Simulation summary

orthorhombic Fr$_{2}$PdPo$_{2}$ in Immm by r2SCAN shifted to the HSE06 gap + spin-orbit coupling -> n(0) 3.05, ε$_{∞}$ 9.28, real part of the complex refractive index at 589 nm 2.40, long-wavelength refractive-index anisotropy 1.238, optical birefringence at 589 nm 0.165, lowest photon energy with direct absorption coefficient α$_{dir}$ ≥ 1 μm⁻¹ 1.24 eV
hexagonal molybdic anhydride in P6$_{3}$/m by DFT (r2SCAN) -> effective mass of holes in the a–b plane 7.4 m0, m$_{h}$* along c 17 m0